gas-phase dissociative electron attachment e⁻ + SiF(NMe2) → Si(NMe2)⁻ + F by ωB97M-V//ωB97X-D3(BJ) (remark: not checked against measurements; a ground state's spin is unsure) → thermodynamic threshold (T = 0 K) 6.35 eV
the gas-phase ion-pair formation e⁻ + ZnCl(NMe2) → Zn(NMe2)⁺ + Cl⁻ + e⁻ by PBE0-D3(BJ)//ωB97X-D3(BJ) (remark: not checked against measurements) → thermodynamic threshold (T = 0 K) 8.15 eV
the gas-phase dissociative ionization e⁻ + TiMe4 → TiMe3 + CH3⁺ + 2 e⁻ by ωB97M-V//ωB97X-D3(BJ) (remark: not checked against measurements) → thermodynamic threshold (T = 0 K) 12.34 eV
gas-phase negative ion formation via e⁻ + TeH(SiH3) → Te(SiH3) + H⁻ by r2SCAN-D4//ωB97X-D3(BJ) (remark: not checked against measurements) → thermodynamic threshold (T = 0 K) 1.99 eV
the gas-phase dissociative electron attachment e⁻ + MgCl(OMe) → Mg(OMe) + Cl⁻ by ωB97M-V//ωB97X-D3(BJ) (remark: not checked against measurements) → thermodynamic threshold (T = 0 K) 1.29 eV
gas-phase ion-pair formation e⁻ + ZrF4(OMe2) → ZrF4⁻ + Me2O⁺ + e⁻ by B2GP-PLYP-D3(BJ)//ωB97X-D3(BJ) (remark: not checked against measurements) → thermodynamic threshold (T = 0 K) 10.20 eV
gas-phase dissociative attachment (e + Sc(NCO)3 → NCO + Sc(NCO)2⁻) by PBE0-D3(BJ)//ωB97X-D3(BJ) (remark: not checked against measurements) → thermodynamic threshold (T = 0 K) 3.74 eV
the gas-phase ion-pair formation e⁻ + Al(GeH3)Cl2 → Al(GeH3)Cl⁺ + Cl⁻ + e⁻ by ωB97M-V//ωB97X-D3(BJ) (remark: not checked against measurements) → thermodynamic threshold (T = 0 K) 8.13 eV
electron-induced loss of a singly charged chlorine cation from gas-phase GaCl2(NH2) leaving neutral GaCl(NH2) and 2 free electrons by B2GP-PLYP-D3(BJ)//ωB97X-D3(BJ) (remark: not checked against measurements) → thermodynamic threshold (T = 0 K) 17.21 eV
gas-phase electron–SnFBr3 collision process yielding the SnFBr2⁺ fragment ion, a neutral Br atom and 2 free electrons by r2SCAN-D4//ωB97X-D3(BJ) (remark: not checked against measurements) → thermodynamic threshold (T = 0 K) 11.71 eV
gas-phase ion-pair formation e⁻ + AlCl(OSiMe3) → AlCl⁻ + OSiMe3⁺ (rearranged) + e⁻ by B2GP-PLYP-D3(BJ)//ωB97X-D3(BJ) (remark: not checked against measurements) → thermodynamic threshold (T = 0 K) 9.61 eV
gas-phase dissociative electron attachment e⁻ + tBuNHNH2 → (CH3)2CNHNH2⁻ (as loosely held pieces) + CH3, parent molecule: tert-butylhydrazine by ωB97M-V//ωB97X-D3(BJ) (remark: not checked against measurements) → thermodynamic threshold (T = 0 K) 1.96 eV
the gas-phase dissociative electron attachment e⁻ + Se(NMe2) → Se + NMe2⁻ by r2SCAN-D4//ωB97X-D3(BJ) (remark: not checked against measurements) → thermodynamic threshold (T = 0 K) 2.06 eV
electron-induced loss of a singly charged bromine cation from gas-phase FeBr(CO)2 leaving neutral Fe(CO)2 and 2 free electrons by PBE0-D3(BJ)//ωB97X-D3(BJ) (remark: not checked against measurements; the double hybrid and the other functionals disagree; a ground state's spin is unsure) → thermodynamic threshold (T = 0 K) 15.45 eV
gas-phase ion-pair formation e⁻ + Mo(O)Me → MoO⁺ + CH3⁻ + e⁻ by B2GP-PLYP-D3(BJ)//ωB97X-D3(BJ) (remark: not checked against measurements; a ground state's spin is unsure) → thermodynamic threshold (T = 0 K) 10.32 eV
the gas-phase dissociative electron attachment e⁻ + SO2Cl → SO2⁻ + Cl by PBE0-D3(BJ)//ωB97X-D3(BJ) (remark: not checked against measurements) → thermodynamic threshold (T = 0 K) -0.55 eV